Computed values

formula & case & functional & remark & result \\
\hline
amorphous HfO$_2$ with 6.7×10¹⁴ OH/cm² & reaction O-H* + HfCp(OMe)3 → O-Hf(C5H5)(OMe)2* + MeOH (HfCp(OMe)3 = (cyclopentadienyl)trimethoxohafnium) at a full inhibitor layer of butanethiol (bound by BuSH + OH* → C4H9S* + H2O; 3.3 per nm²), less one molecule per cell,, at a gas pressure of 10 Pa, in a 1.19 nm² simulation cell & transition-state theory on r2SCAN+rVV10 & not checked against measurements; one patch of a glass that a learned potential made; with estimated vibrations & log10 of the net rate per site in s⁻¹ at 150 °C, ignoring competing reactions 3.6; log10 of the net rate per site in s⁻¹ at 250 °C, ignoring competing reactions 3.0; log10 of the net rate per site in s⁻¹ at 350 °C, ignoring competing reactions 1.9 \\
clean (100) surface of TiN & reaction C4H12NSi* → CH3* + C3H9NSi* at a full inhibitor layer of bis(dimethylamino)dimethylsilane (bound by SiMe2(NMe2)2 → SiC4H12N* + C2H6N*; 1.1 per nm²), in-plane cell area 1.78 nm² & transition-state theory on optB88-vdW//r2SCAN+rVV10 & r2SCAN+rVV10 missed its lab check on layers' densities and losses; faster ways of decomposing weren't searched; the product can fall back, so it assumes a further step that takes 1 s; the products may lie far above their lowest places; with estimated vibrations & log10 of the net rate per site in s⁻¹ at 150 °C, ignoring competing reactions -16.9; log10 of the net rate per site in s⁻¹ at 250 °C, ignoring competing reactions -13.8; log10 of the net rate per site in s⁻¹ at 350 °C, ignoring competing reactions -11.6; log10 of the net rate per site in s⁻¹ at 450 °C, ignoring competing reactions -10.1 \\
amorphous SiO$_2$ with a methylated surface, used as a model of SiOCH, having 2.8 Si-CH$_3$ and 1.4 OH per square nanometer & reaction Ru(acac)2(CO)2 → Ru(acac)2(CO)* + CO (Ru(acac)2(CO)2 = bis(acetylacetonato)dicarbonylruthenium) at a full inhibitor layer of acetic acid (bound by AcOH + OH* → C2H3O2* + H2O; 0.7 per nm²), at a gas pressure of 10 Pa, in a 1.45 nm² simulation cell & transition-state theory on r2SCAN+rVV10 & not checked against measurements; crowded by its periodic images; one patch of a glass that a learned potential made; the slab may have a lower form; with estimated vibrations & log10 of the net rate per site in s⁻¹ at 150 °C, ignoring competing reactions -19.1; log10 of the net rate per site in s⁻¹ at 250 °C, ignoring competing reactions -16.1; log10 of the net rate per site in s⁻¹ at 350 °C, ignoring competing reactions -14.0 \\